formula  space group  functional  N(E) within ~0.2 eV of EF [states/eV per atom]  spin polarization near the Fermi level [%]  largest atomic spin magnetic moment [μ_B]
Mn5Fe  Cmmm  EV93  0.890  -55.85  3.578